Task: estimate the HISS result for the (11-20) LaPdP surface (P63/mmc) (d_slab = 6.3 Å).
Answer: computed band gap E_g 0.50 eV

Task: estimate the DFT-r2SCAN result for ZnInNO (Pca21).
Answer: computed band gap E_g 0.52 eV

Q: What does HSE06+D3 give for AgAuCl4 (C2/c)?
A: The computed band gap E_g is 2.14 eV.

Task: estimate the DFT-HSE06 result for the (100) surface of Ti4CrGa3 (I4/mmm) (10.7 Å film).
Answer: computed band gap E_g 0.00 eV

Q: What does DFT-r2SCAN give for a (001) slab of TiPt4 (slab thickness of about 14 Å, indexed in the ordered cell, Pt atoms nearest the surface replaced with Au)?
A: The computed band gap E_g is 0.00 eV.

Task: estimate the DFT-PBEsol result for the (101) Ta4RhCo surface (P4/mcc) (d_slab = 7.8 Å).
Answer: computed band gap E_g 0.00 eV

Task: estimate the optB88-vdW result for the (10-10) Hf2VN3 surface (P-3m1) (d_slab = 8.1 Å) (remark: doubtful).
Answer: computed band gap E_g 0.00 eV

Task: estimate the HSEsol result for Mg2PtPd3 (Cmmm).
Answer: computed band gap E_g 0.00 eV

Task: estimate the DFT-HSE06 result for the (001) Mg5Pt6Al surface (Immm) (d_slab = 18.7 Å).
Answer: computed band gap E_g 0.00 eV

Q: What does DFT-r2SCAN give for the (100) Ag2CuSnTe4 surface (I-42m) (d_slab = 12.2 Å)?
A: The computed band gap E_g is 0.00 eV.

Q: What does rev-vdW-DF2 give for SrIn2Bi (Pmmn)?
A: The computed band gap E_g is 0.00 eV.

Task: estimate the DFT-HSE06 result for the (110) Sc6N5 surface (C2/m) (d_slab = 13.6 Å).
Answer: computed band gap E_g 0.00 eV